Calculated properties

Task: estimate the DFT (LDA) result for Hf2IrNi (space group P4/mmm) (remark: doubtful: it includes the strain energy of another functional's geometry).
Answer: formation energy -0.65 eV/atom

Q: What does MACE-MPA-0 (machine-learned potential) give for Ga3O6Sc (space group Cm)?
A: The formation energy is -2.43 eV/atom.

Q: What does DFT-r2SCAN give for I3RbSn (space group Pm-3m)?
A: The formation energy is -1.11 eV/atom.

Q: What does LAK give for Al2BiLaO6 (space group P4/mmm) (remark: doubtful: it includes the strain energy of another functional's geometry)?
A: The formation energy is -2.94 eV/atom.

Task: estimate the PBE+D3(BJ) result for Ga2SeS (space group R3m).
Answer: formation energy -0.64 eV/atom

Task: estimate the DFT-PBEsol result for BiNi6SbSn2 (space group Pmm2).
Answer: formation energy -0.13 eV/atom

Task: estimate the RPBE result for Ge2NbSn (space group P-4m2).
Answer: formation energy 0.53 eV/atom

Task: estimate the DFT (LDA) result for ordered Mg0.5Cd0.5Se0.5Te0.5 (space group Pmm2).
Answer: formation energy -0.70 eV/atom

Task: estimate the PBE+U result for Cs3MgNi2F9 (space group P63/mmc).
Answer: formation energy -2.90 eV/atom

Q: What does DFT-PBE give for Ga2KNi4 (space group I4/mcm)?
A: The formation energy is -0.08 eV/atom.

In the lab, BiSe (P-3m1) shows a formation enthalpy of -46.1 kJ/mol (298.15 K).
Q: What does DFT (LDA) give for BiSe (space group P6_3/mmc)?
A: The formation energy is -0.09 eV/atom.

Task: estimate the SevenNet-l3i5 (machine-learned potential) result for AuFOPb (space group P4/nmm).
Answer: formation energy -0.84 eV/atom

Task: estimate the MACE-MPA-0 (machine-learned potential) result for Cl2Te (space group P4_2/mnm) (remark: doubtful: it includes the strain energy of another functional's geometry).
Answer: formation energy -0.45 eV/atom

Q: What does vdW-DF2 give for AlC (space group P63/mmc)?
A: The formation energy is 0.10 eV/atom.

Q: What does PBE+D3(BJ) give for stannite-type Cu2GeTe4Zn?
A: The formation energy is -0.11 eV/atom.

Task: estimate the DFT-r2SCAN result for Mo2P4TaW (space group Pmm2).
Answer: formation energy -0.70 eV/atom

Q: What does PET-MAD-S 1.6+D3(BJ) (machine-learned potential) give for AlBaGeH (space group P3m1)?
A: The formation energy is -0.65 eV/atom.

Task: estimate the DFT-r2SCAN result for Ge3SeTe2 (space group C2/m).
Answer: formation energy -0.03 eV/atom

Q: What does DFT-PBE give for ordered In0.8Ga0.2Bi (space group I-4m2)?
A: The formation energy is 0.02 eV/atom.

Q: What does SevenNet-l3i5 (machine-learned potential) give for Ge2HfO8Sn (space group I-4)?
A: The formation energy is -2.05 eV/atom.

Task: estimate the MACE-MPA-0 (machine-learned potential) result for La2ScAlO6 (space group Fm-3m).
Answer: formation energy -3.50 eV/atom

Task: estimate the PET-OMat-S (machine-learned potential) result for Pt9Re (space group P-6m2).
Answer: formation energy 0.00 eV/atom

Q: What does MACE-MPA-0 (machine-learned potential) give for GeO4Zr (space group P-4m2)?
A: The formation energy is -2.42 eV/atom.

Q: What does PET-OMat-S (machine-learned potential) give for ordered Ga0.5Al0.5 (space group R-3m)?
A: The formation energy is 0.04 eV/atom.